DFT results

[r2SCAN (on a learned potential's structure)] Ru (112̄2) grain boundary with S at interstitial site 1: specific resistance = 0.636 fΩ m²